[HSEsol] rhombohedral Bi2RuAlO6 [R-3, rhombohedral], +1.5% (0001) biaxial strain: highest spin moment of any atom = 0.771 μ_B
[DFT (PBEsol)] monoclinic Cu2NiO2 [C2/c, monoclinic], spiral order, spins rotating in 90° steps: highest spin moment of any atom = 1.286 μ_B, magnetic energy difference E − E(FM start) = 18.00 meV per Ni atom
[HISS] monoclinic Gd3SbO3 [C2/m, monoclinic] (remark: not the ground state): highest spin moment of any atom = 6.929 μ_B
[PBEsol+SOC] cubic Cs2NaTbCl6 [Fm-3m, cubic]: highest spin moment of any atom = 5.719 μ_B, largest absolute orbital contribution to an atom's magnetic moment = 1.338 μ_B